DFT results

diffusion Monte Carlo on cohesion (with LDA's fixed nodes) predicts that Cs2LiAlAs2 (Ibam, #72) has a diffusion Monte Carlo cohesive energy of 2.85 eV per atom.
r2SCAN gives the ZrPtGe (10-11) surface (P-62m, #189) a surface energy σ of 1.74 J/m2.